According to r²SCAN ΔSCF, an O atom (neighbours Ga at 1.81 Å (which has 4 O), Zn at 1.95 Å (4 O), In at 2.28 Å (4 O); 3.19 Å from the defect) at an O vacancy (charge 0; the missing O was bonded to 1 In and 2 Ga; nearest metals Ga at 1.4 Å, In at 1.7 Å, Ga at 2.9 Å, Zn at 3.3 Å and Ga at 3.4 Å) in amorphous In-Ga-Zn oxide (In:Ga:Zn = 1:2:1) (remark: not checked against measurements; a learned potential made the glass) has a ΔE_B(O 1s) with respect to the pristine-film O average of -0.86 eV. At the r²SCAN ΔSCF level, C on N's site next to O on N's site in beta-Si3N4 in P63/m (charge 0, on the N site with 3 Si at 1.73 to 1.74 Å and the N site with 3 Si at 1.73 Å, atom: O with 3 Si at 1.75 to 1.86 Å, part of the defect) (remark: such values missed their lab check) shows an O 1s core-level binding energy shift relative to substitutional O on the N site in charge state +1 of -0.84 eV, an O 1s initial-state CLS vs. O_N (q = +1) of -0.82 eV and a final-state relaxation contribution to the O 1s BE shift (reference: O on the N sublattice at charge +1) of -0.02 eV. According to r²SCAN ΔSCF on r²SCAN+rVV10 geometries, an O atom (bonded to C, and to Si of the surface) of intact adsorbed hexafluoroacetylacetone (enol) on (100)-oriented Si0.5Ge0.5 with a bare surface (tilted dimers, p(2×2) superstructure) (coverage 0.82 per nm²) (remark: not checked against measurements; one random arrangement of the alloy) has a core-level O 1s binding-energy shift (relative to O bonded to C in gaseous Hhfac) of -1.55 eV, an initial-state part of the O 1s shift (relative to O bonded to C in gaseous Hhfac) of 0.18 eV and a final-state (screening) part of the O 1s shift (relative to O bonded to C in gaseous Hhfac) of -1.73 eV. According to HSE06 ΔSCF, an O atom (bonded to 3 Al at 1.76 to 1.93 Å; 4.4 Å from the defect's centre; 1.4 Å into the amorphous Al2O3 from the interface at the N face (000-1) of Al0.25Ga0.75N) at an O vacancy (charge +2; 1.1 Å into the amorphous Al2O3 from the interface at the N face (000-1) of Al0.25Ga0.75N) in a stack of Al2O3/Al0.25Ga0.75N(0001) interface (remark: atoms' shifts narrowly missed their lab check; one small model of the interface; the glass has partly ordered; includes a wider rearrangement of the stack; not converged with the cell's size) has an O 1s core-level shift (CLS) referenced to the same atom in the defect-free cell of 1.65 eV. According to PBEsol ΔSCF on r²SCAN geometries, Au replacing Zn in B4 zinc oxide (charge +1, atom: O with 3 Zn at 2.00 to 2.08 Å and 1 Au at 2.06 Å, 2.1 Å from the defect) (remark: such values missed their lab check; less sure, as charge may have moved towards the hole) has an O 1s core-electron binding energy shift (ΔCEBE) relative to the pristine lattice of 0.74 eV. At the HSE06 ΔSCF level, an added O atom (bonded to 2 Si at 1.61 to 1.62 Å with an angle of 136°; 0.3 Å into the Si0.75Ge0.25 from the interface) at interstitial O (charge 0; 0.3 Å into the Si0.75Ge0.25 from the interface) in a stack of SiO2 on Si0.75Ge0.25(110) strained to Si (remark: atoms' shifts narrowly missed their lab check; one small model of the interface; includes this model's interface dipole) shows an O 1s core-electron binding energy shift (ΔCEBE), zeroed at the interior average of the amorphous SiO2 film without the defect of -1.17 eV. At the HSE06 ΔSCF on r²SCAN geometries level, the O atom (of those within 4 Å) whose 1s level changes most at an O vacancy holding one H (charge -1; with two electrons trapped on metals) in a-In-Ga-O (cation ratio In:Ga = 1:2) (remark: not checked against measurements; a learned potential made the glass; without the cell's charged background, about 0.2 eV higher per unit of positive charge; some sites may ionize in a larger cell; most sites are probably less stable than at charge +1) shows an average O 1s binding energy shift of 5 sites with respect to the O average in the defect-free film of -0.42 eV, an O 1s BE shift vs. the defect-free film's O mean (lowest of 5 sites) of -1.19 eV and an O 1s core-level binding energy shift relative to the O average in the defect-free film (maximum over 5 sites) of 0.05 eV. At the HSE06 ΔSCF on r²SCAN+rVV10 geometries level, an O atom (bonded to C and Al; accepting an H bond from O; one of 2 alike) of intact adsorbed Al(OMe)3 on silanol-terminated SiO2 (α-cristobalite, (101) face) with 4.9 single ≡Si–OH sites per nm² (coverage 0.61 per nm²) (remark: not checked against measurements) shows a core-level O 1s binding-energy shift (relative to O bonded to C and Al in gaseous Al(OMe)3) of -0.53 eV. According to HSE06 ΔSCF on r²SCAN geometries, an O atom (neighbours Ga at 1.93 Å (which has 4 O), Zn at 1.98 Å (4 O), Zn at 1.99 Å (5 O), In at 2.17 Å (6 O); 2.52 Å from the defect) at an O vacancy (charge 0; the missing O was bonded to 1 In, 1 Ga and 2 Zn; nearest metals Zn at 1.5 Å, Ga at 1.7 Å, In at 1.9 Å, Zn at 2.6 Å and Zn at 3.6 Å) in a-InGaZnO (In:Ga:Zn = 2:1:2) (remark: not checked against measurements; a learned potential made the glass) has a ΔE_B(O 1s) with respect to the pristine-film O average of 0.16 eV. According to LAK ΔSCF on r²SCAN geometries, an O atom (neighbours In at 2.09 Å (which has 5 O), In at 2.18 Å (5 O), In at 2.27 Å (5 O), In at 2.41 Å (5 O); 2.61 Å from the defect) at an O vacancy (charge 0; the missing O was bonded to 2 In and 1 Ga; nearest metals In at 1.6 Å, In at 1.8 Å, Ga at 2.8 Å, In at 3.2 Å and In at 3.9 Å) in a-InGaZnO (In:Ga:Zn = 4:1:1) (remark: not checked against measurements; a learned potential made the glass; includes a lasting rearrangement of the glass) has a ΔE_B(O 1s) with respect to the pristine-film O average of 0.05 eV. According to RPBE ΔSCF on r²SCAN+rVV10 geometries, an O atom (bonded to C) of intact adsorbed tricarbonyl(1,3-cyclohexadiene)ruthenium on O-covered Mo(110) (0.50 ML, threefold sites, 2×1) (coverage 0.89 per nm²) (remark: not checked against measurements; at best metastable, as a reacted form is lower) has a core-level O 1s binding-energy shift (relative to O bonded to C in gaseous Ru(chd)(CO)3, after adding the adsorbate-free surface's work function) of -1.24 eV. According to LAK ΔSCF on r²SCAN geometries, an added O atom (bonded to 5 W at 1.96 to 2.32 Å; 3.5 Å into the electrode from the electrode's outer plane) at interstitial O (3.5 Å into the electrode from the electrode's outer plane) in a stack of monoclinic HfO2(010) between W(110) electrodes with 5.6 more O per nm² (remark: atoms' shifts narrowly missed their lab check; one small model of the interface; the shift's zero is unsure by a few tenths of an eV; includes this model's interface dipole) has a binding-energy shift of the O 1s photoelectron line from its mean position in defect-free m-HfO2(010) at 3–5.5 Å from the metal of 1.00 eV. At the HSE06 ΔSCF on r²SCAN geometries level, Al on Ti's site next to interstitial H in anatase TiO2 in I41/amd (charge 0, atom: O with 1 H at 0.98 Å, 1 Al at 1.96 Å and 2 Ti at 2.10 to 2.22 Å, 1.0 Å from the defect) (remark: such values missed their lab check) shows an O 1s core-electron binding energy shift (ΔCEBE) relative to the pristine lattice of 1.79 eV. At the PBEsol ΔSCF on r²SCAN geometries level, Sb replacing La in A-type lanthanum oxide (charge -2, on the O site with 4 La at 2.37 to 2.45 Å, atom: O with 1 Sb at 2.17 Å, 5 La at 2.54 to 3.00 Å and 1 O at 2.78 Å, 2.2 Å from the defect) (remark: such values missed their lab check) shows an oxygen 1s core-electron binding energy minus its value at the same site in the defect-free lattice of 0.64 eV and an O 1s BE shift referenced to the mean over O sites in the pristine host of 0.38 eV. At the r²SCAN ΔSCF on r²SCAN+rVV10 geometries level, an O atom (bonded to C, and to Ru of the surface) of intact adsorbed benzaldehyde on Ru(0001) surface with a 1/4 ML p(2×2) oxygen adlayer in hcp hollow sites (coverage 0.99 per nm²) (remark: not checked against measurements; a bond of the surface opens) shows a core-level O 1s binding-energy shift (relative to O bonded to C in gaseous benzaldehyde, after adding the adsorbate-free surface's work function) of -1.87 eV, an initial-state part of the O 1s shift (relative to O bonded to C in gaseous benzaldehyde, after adding the adsorbate-free surface's work function) of 1.15 eV and a final-state (screening) part of the O 1s shift (relative to O bonded to C in gaseous benzaldehyde, after adding the adsorbate-free surface's work function) of -3.02 eV. According to LAK ΔSCF on r²SCAN geometries, an O atom (neighbours Ga at 1.94 Å (which has 3 O), Ga at 1.94 Å (4 O), Zn at 2.17 Å (4 O), In at 2.27 Å (4 O); 2.7 Å from the defect) at an O vacancy holding one H (charge +1; as H on metal; the missing O was bonded to 1 In and 2 Ga; nearest metals Ga at 1.8 Å, Ga at 1.8 Å, In at 2.2 Å, Zn at 3.4 Å and In at 3.4 Å) in a-InGaZnO4 at a low density of 5.53 g/cm³ (remark: not checked against measurements; a learned potential made the glass; without the cell's charged background, about 0.2 eV higher per unit of positive charge) has a ΔE_B(O 1s) with respect to the pristine-film O average of 1.42 eV. At the PBEsol ΔSCF on r²SCAN geometries level, Au replacing Hf in monoclinic hafnium oxide (charge -1, atom: O with 1 Au at 1.96 Å and 2 Hf at 2.03 to 2.19 Å, 2.0 Å from the defect) (remark: such values missed their lab check) shows an oxygen 1s core-electron binding energy minus its value at the same site in the defect-free lattice of 0.13 eV and an O 1s BE shift referenced to the mean over O sites in the pristine host of -0.11 eV. According to r²SCAN ΔSCF, an O atom (bonded to 2 Si at 1.61 to 1.63 Å with an angle of 146°; 5.3 Å into the amorphous SiO2 from the electrode's outer plane) in a stack of amorphous SiO2 layer between (001)-oriented TaN electrodes with an additional 4.0 oxygen atoms per square nanometre (remark: atoms' shifts narrowly missed their lab check; one small model of the interface; the shift's zero is unsure by a few tenths of an eV) has a core-level shift (CLS) of O 1s from its mean binding energy in amorphous SiO2 between 3 and 5.5 Å from the metal of 0.20 eV. According to HSE06 ΔSCF, an O atom (bonded to 3 Hf at 2.08 to 2.48 Å and 1 In at 2.21 Å; 2.4 Å into the amorphous HfO2 from the interface) in a stack of amorphous In2O3 with an amorphous HfO2 overlayer (remark: atoms' shifts narrowly missed their lab check; one small model of the interface; includes this model's interface dipole) has an O 1s XPS peak shift towards higher binding energy from the average position inside the amorphous In2O3 of 0.10 eV. According to LAK ΔSCF on r²SCAN geometries, an O atom (neighbours In at 2.06 Å (which has 5 O), In at 2.07 Å (6 O), In at 2.12 Å (6 O)) in In2O3 in the amorphous phase (defect-free, quenched sample 4) (remark: not checked against measurements; a learned potential made the glass) has a ΔE_B(O 1s) with respect to the pristine-film O average of -0.46 eV. At the HSE06 ΔSCF on r²SCAN geometries level, an O atom (neighbours Zn at 2.01 Å (which has 4 O), Zn at 2.03 Å (5 O), In at 2.05 Å (4 O), In at 2.25 Å (4 O); 2.44 Å from the defect) at an O vacancy (charge 0; the missing O was bonded to 4 In; nearest metals In at 1.7 Å, In at 1.8 Å, In at 2.5 Å, Zn at 2.9 Å and In at 2.9 Å) in amorphous In-Zn oxide (In:Zn = 1:2) (remark: not checked against measurements; a learned potential made the glass; includes a lasting rearrangement of the glass) shows a ΔE_B(O 1s) with respect to the pristine-film O average of 0.16 eV. At the PBEsol ΔSCF on HSE06+D3(BJ) geometries level, an O atom (bonded to 3 Hf at 2.00 to 2.30 Å; 3.5 Å from the defect's centre; 6.7 Å into the amorphous HfO2 from the interface) at an O vacancy (charge +2; 6.1 Å into the amorphous HfO2 from the interface) in a stack of HfO2 (amorphous) on MoS2 (monolayer) (remark: atoms' shifts narrowly missed their lab check; one small model of the interface; includes a wider rearrangement of the stack) shows an O 1s core-level shift (CLS) referenced to the same atom in the defect-free cell of 0.83 eV, a contribution of initial-state effects to the oxygen 1s XPS shift compared with the same atom without the defect of 0.80 eV and a final-state contribution to the O 1s core-level shift relative to the same atom without the defect of 0.03 eV. At the PBEsol ΔSCF on HSE06 geometries level, an O atom (bonded to 3 Al at 1.79 to 1.87 Å; 2.1 Å from the defect's centre; 2.0 Å into the amorphous Al2O3 from the interface) at an O vacancy with added 2 H (charge +2; 1.2 Å into the amorphous Al2O3 from the interface) in a stack of amorphous InGaZn4O7 with an amorphous Al2O3 overlayer (remark: atoms' shifts narrowly missed their lab check; one small model of the interface; includes a wider rearrangement of the stack; includes this model's interface dipole) shows an O 1s core-electron binding energy shift (ΔCEBE), zeroed at the interior average of the amorphous InGaZn4O7 film without the defect of 0.81 eV, an O 1s initial-state shift with respect to the average binding energy in the interior of the amorphous InGaZn4O7 without the defect of -0.49 eV and a final-state term in ΔE_B(O 1s), taking the interior mean of the defect-free amorphous InGaZn4O7 as zero of 1.30 eV. According to r²SCAN ΔSCF, an O atom (neighbours Ga at 1.94 Å (which has 4 O), Zn at 2.05 Å (4 O), Zn at 2.09 Å (5 O), Zn at 2.10 Å (5 O)) in a-Ga-Zn-O (cation ratio Ga:Zn = 1:1) (defect-free, quenched sample 1) (remark: not checked against measurements; a learned potential made the glass) has a ΔE_B(O 1s) with respect to the pristine-film O average of -0.12 eV.